PbZn$_{2}$GeN$_{4}$ in Pmn2$_{1}$, no. 31; HSE; computed smallest valence-to-conduction band separation at the same k-point: 1.11 eV; computed SOC-corrected band gap: 1.13 eV; ρ: 7.56 g/cm³; E$_{compound}$ − E$_{competing}$ phases: 271 meV atom⁻¹
Sc$_{3}$ZnO (100) in Pm-3m, no. 221; r²SCAN (remark: on the Sc2O side of (100), with the saddle 0.14 eV below the gas); energy barrier for dissociating gaseous H$_{2}$ on the surface (r²SCAN): 0 eV
YMnSi in P4/nmm, no. 129; r²SCAN; shear modulus: 66 GPa; Young's modulus of elasticity: 157 GPa
tungsten digermanide (113) in Pnma, no. 62; r²SCAN; surface energy σ: 1.87 J m-2
Ca$_{7}$Ag$_{16}$HgTe$_{16}$ in C2, no. 5; GGA-PBEsol; ρ: 6.74 g/cm³; E$_{compound}$ − E$_{competing}$ phases: 35 meV atom⁻¹; DOS(E$_{F}$): 0.05 per eV per atom
Sr$_{5}$Ta$_{4}$O$_{15}$ in P-3c1, no. 165; r²SCAN; electron polaron level depth (E$_{CBM}$ − ε$_{pol}$): 0.67 eV; stabilization energy due to electron self-trapping: 0.26 eV; electron self-trapping energy at a metal or metalloid site: 0.26 eV
rhombohedral perovskite lanthanum aluminate, Cu$_{\mathrm{i}}$; the study of a defect (r2SCAN, against HSE06's band edges); defect formation energy E$_{f}$ (E$_{F}$ at midgap, most favorable chemical potentials): 5.49 eV; E$_{f}$(Cu_i) at E$_{F}$ = E$_{VBM}$ + E$_{g}$/2 with μ_Cu at its elemental value: 5.49 eV
BaCu3O4 in Cmmm, (131) surface; r²SCAN; surface energy σ: 0.85 J m-2
Y$_{5}$Ge$_{3}$ (10-12) in P6$_{3}$/mcm, no. 193; r²SCAN; E$_{vac}$ − E$_{F}$: 3.40 eV
Cu$_{5}$Ag$_{3}$ in P4/mmm, no. 123; r²SCAN; E$_{form}$: 0.05 eV atom⁻¹
CaThMn$_{4}$Ge$_{4}$ (201) in Cmmm, no. 65; r²SCAN; surface energy σ: 1.18 J m-2
MgMn2(PO4)2 in P21/c; r2SCAN+U; average volume per atom: 11.9 Å^3/atom
La$_{7}$Cu$_{16}$NiO$_{32}$ in P1, no. 1; r2SCANh; E$_{form}$: -1.71 eV atom⁻¹
Zn2SnGeN4 in Pmn21; r²SCAN; flatness of the equilibrium crystal habit: 1.612; fractional area of the dominant set of symmetry-equivalent faces on the Wulff polyhedron: 36 %
Ba2Ag5Al5 in Amm2; r²SCAN; current spin polarization P (majority minus minority): 0.00 %; minimum plasma frequency over all directions: 2.63 eV; max. eigenvalue of the ω$_{p}$ tensor: 2.80 eV; ρλ product: 30.4 10⁻¹⁶ Ω m²; ρ × λ (best axis): 28.8 10⁻¹⁶ Ω m²; resistivity–mean free path product along the least favorable axis: 32.1 10⁻¹⁶ Ω m²
C11b Zr$_{2}$Pd (103); r2SCAN+rVV10; E$_{vac}$ − E$_{F}$: 3.94 eV